First-principles data

Q: What does PBEsol on HSE06 geometries give for Cu on Ti's site in rutile TiO2 (P42/mnm) (charge -1, spin 1, about D2h symmetry, nucleus: Ti with 6 O at 1.92 to 2.00 Å, 3.54 Å from the atom with the most spin, mean of 4 alike) (remark: not checked against measurements)?
A: The ⁴⁷Ti quadrupolar coupling constant is -17.7 MHz.